Y₆TeS₁₂ (No. 148) was studied in r2SCAN meta-GGA, where its elastic tensor component C44 equals 26.29 GPa, its polycrystalline Poisson's ratio ν (Hill average) equals 0.344, its polycrystalline longitudinal sound velocity equals 5.135 km/s, its polycrystalline shear wave velocity equals 2.505 km/s and its elastic Debye temperature θD equals 290.8 K. Within EAM (force field), TiMo₂Pt (No. 131) is found to have an elastic tensor component C44 of 62.33 GPa, a polycrystalline Poisson's ratio ν (Hill average) of 0.334, a polycrystalline longitudinal sound velocity of 5.345 km/s, a polycrystalline shear wave velocity of 2.669 km/s and an elastic Debye temperature θD of 351.1 K.